Calculated properties

neodymium nickel boride (NdNi4B) [P6/mmm, hexagonal] was studied in DFT-r2SCAN, where its bulk modulus equals 164 GPa.